- La4Co2In5 [P2/m]: r2SCAN 5d orbital population per La atom (occupied states) 2.3, normalized first moment of the occupied La 5d projected density of states about EF -1.89 eV, 4f orbital population per La atom (occupied states) 0.2, normalized first moment of the occupied La 4f projected density of states about EF -1.16 eV, 3d orbital population per Co atom (occupied states) 7.8, normalized first moment of the occupied Co 3d projected density of states about EF -1.94 eV
- SrMn2P4 [I4/mmm]: r2SCAN 3d orbital population per Mn atom (occupied states) 5.9, normalized first moment of the occupied Mn 3d projected density of states about EF -2.45 eV, 3p orbital population per P atom (occupied states) 3.8, normalized first moment of the occupied P 3p projected density of states about EF -4.42 eV
- Na₂Sc₂ThTe₆ [C2/m]: r2SCAN+rVV10 3d orbital population per Sc atom (occupied states) 1.6, VBM-referenced center of mass of the occupied Sc 3d partial DOS -1.90 eV, 6d orbital population per Th atom (occupied states) 2.4, 5f orbital population per Th atom (occupied states) 0.6, VBM-referenced center of mass of the occupied Th 5f partial DOS -1.13 eV, 5s orbital population per Te atom (occupied states) 1.8
- ScNi₅ [Cmmm]: r2SCAN 3d orbital population per Sc atom (occupied states) 2.1, normalized first moment of the occupied Sc 3d projected density of states about EF -2.69 eV, 3d orbital population per Ni atom (occupied states) 8.8, normalized first moment of the occupied Ni 3d projected density of states about EF -2.07 eV
- BaSn2Sb2 [R-3m]: r2SCAN+rVV10 5p orbital population per Ba atom (occupied states) 6.0, normalized first moment of the occupied Ba 5p projected density of states about EF -14.52 eV, 5s orbital population per Sn atom (occupied states) 1.8, normalized first moment of the occupied Sn 5s projected density of states about EF -6.98 eV, 5p orbital population per Sn atom (occupied states) 2.2, normalized first moment of the occupied Sn 5p projected density of states about EF -3.32 eV
- TaNbMo2 [Fm-3m]: r2SCAN 5d orbital population per Ta atom (occupied states) 3.9, normalized first moment of the occupied Ta 5d projected density of states about EF -2.04 eV, 4d orbital population per Nb atom (occupied states) 4.2, normalized first moment of the occupied Nb 4d projected density of states about EF -2.09 eV, 4d orbital population per Mo atom (occupied states) 5.3, normalized first moment of the occupied Mo 4d projected density of states about EF -1.98 eV
- BaGd₂O₄ [Fd3̄m]: r2SCAN 5p orbital population per Ba atom (occupied states) 5.9, VBM-referenced center of mass of the occupied Ba 5p partial DOS -10.62 eV, 5d orbital population per Gd atom (occupied states) 1.2, VBM-referenced center of mass of the occupied Gd 5d partial DOS -2.11 eV, 4f orbital population per Gd atom (occupied states) 7.1, VBM-referenced center of mass of the occupied Gd 4f partial DOS -2.25 eV
- MgVNi6 [P4/mmm]: r2SCAN 3d orbital population per V atom (occupied states) 4.0, normalized first moment of the occupied V 3d projected density of states about EF -2.77 eV, 3d orbital population per Ni atom (occupied states) 8.9, normalized first moment of the occupied Ni 3d projected density of states about EF -2.02 eV
- AgZnGaAl₂ [P2₁/m]: r2SCAN 4p orbital population per Ga atom (occupied states) 2.2, normalized first moment of the occupied Ga 4p projected density of states about EF -4.18 eV, 3p orbital population per Al atom (occupied states) 2.3, normalized first moment of the occupied Al 3p projected density of states about EF -4.15 eV
- La₅Pd₅Zn₂ [C2/m]: r2SCAN 5d orbital population per La atom (occupied states) 2.2, normalized first moment of the occupied La 5d projected density of states about EF -2.12 eV, 4f orbital population per La atom (occupied states) 0.2, normalized first moment of the occupied La 4f projected density of states about EF -2.09 eV, 4d orbital population per Pd atom (occupied states) 9.3, normalized first moment of the occupied Pd 4d projected density of states about EF -3.31 eV
- BaP₄O₁₁ [P2₁/c]: r2SCAN 5p orbital population per Ba atom (occupied states) 5.9, VBM-referenced center of mass of the occupied Ba 5p partial DOS -9.29 eV, 3p orbital population per P atom (occupied states) 1.2, VBM-referenced center of mass of the occupied P 3p partial DOS -5.76 eV, 2p orbital population per O atom (occupied states) 5.0, VBM-referenced center of mass of the occupied O 2p partial DOS -2.85 eV
- BaPd₂AuP [P4/nmm]: r2SCAN 5p orbital population per Ba atom (occupied states) 6.0, normalized first moment of the occupied Ba 5p projected density of states about EF -13.47 eV, 4d orbital population per Pd atom (occupied states) 9.4, normalized first moment of the occupied Pd 4d projected density of states about EF -2.75 eV, 5d orbital population per Au atom (occupied states) 9.7, normalized first moment of the occupied Au 5d projected density of states about EF -4.99 eV